Formula & Space group & Method & Average distance between Ca and its 12 nearest neighbours [Å] \\
\hline
SrCaNbTiO$_{6}$ & Pmmm & DFT-PBEsol & 2.778 \\
Sr3CaSi8 & C222 & DFT-r2SCAN & 3.262 \\